DFT results

When NH3 on a GaN(10-10) slab terminated by one OH per top Ga atom and one H per top N atom (molecular adsorption, coverage 1.01 nm⁻²) is calculated with ωB97M-V//r2SCAN+rVV10 (remark: not checked against measurements), the adsorption energy (negative if bound) is -0.49 eV.
We ran rev-vdW-DF2//r2SCAN+rVV10 on acetylacetone (enol) adsorbed on a free monolayer of h-BN (molecular adsorption, coverage 0.74 nm⁻²) (remark: not checked against measurements) and found that its adsorption energy (negative if bound) is -0.49 eV.
When MeCpH adsorbed on α-cristobalite SiO2(101) with 4.9 single silanols per nm² (coverage 0.61 per nm², intact) is calculated with HSE06-D3//r2SCAN+rVV10 (remark: the same calculation in r2SCAN+rVV10 missed its lab check), the adsorption energy (negative if bound) is -0.69 eV.
When AlMe2Cl adsorbed on Si(100)-(2×1), with one OH and one H on each dimer, and every OH on the same side of the row (molecular adsorption, coverage 0.85 nm⁻²) is calculated with r2SCAN+rVV10 (remark: not checked against measurements; counts from the monomer, though the vapour can be largely dimers), the adsorption energy (negative if bound) is -1.62 eV.